DFT results

- YSc3Cu4 in #123, using the YSc3Pd4 cell parameters: DFT (r2SCAN) mean density of states in a window of roughly ±0.2 eV centred on EF 0.618 states/eV per atom